Sc5InN6 (P4/mmm)
functional: PET-MAD-S 1.6 (machine-learned potential)
polycrystalline shear modulus in the Voigt-Reuss-Hill approximation: 149.1 GPa
VRH Young's modulus: 356.3 GPa
stiffness matrix element C11: 408.9 GPa
stiffness matrix element C12: 73.85 GPa
stiffness matrix element C13: 106.1 GPa
stiffness matrix element C33: 361.4 GPa

MnRuCo2Ni4 (Pmm2)
functional: PET-OMat-S (machine-learned potential)
polycrystalline shear modulus in the Voigt-Reuss-Hill approximation: 83.38 GPa
VRH Young's modulus: 215.5 GPa
VRH Poisson's ratio: 0.292
polycrystalline longitudinal elastic wave velocity v_l: 5.559 km/s
polycrystalline transverse sound velocity: 3.013 km/s
θ_D from the mean sound velocity: 443.5 K